Computed values

compound & space group & case & functional & remark & result \\
\hline
ErAgOS & I-4m2 & - & DFT (PBE) & - & net magnetic moment 0.71 μB/atom \\
InGa2Al2P5 & Imm2 & - & vdW-DF-cx & - & mean electron effective mass 0.35 m_e \\
cubic VCr4CuS8 & F-43m & (001)-plane biaxial strain: +3% & DFT (PBE) & not the ground state & net magnetic moment 0.71 μB/atom \\
rhombohedral Mn2SSe & R-3m & - & DFT (PBEsol) & without LO-TO splitting & highest zone-center phonon frequency 255 cm-1 \\